Computed values

NbNiSi4 (space group R-3m) by PBEsol → electronic DOS in a window of about ±0.2 eV centered on the Fermi energy 0.385 states/eV per atom